compound, symmetry, theory, lowest zone-center optical phonon frequency (negative if imaginary) [cm⁻¹]
NbCoIrSi2, I-4m2, PET-OMat-S (machine-learned potential), 86.71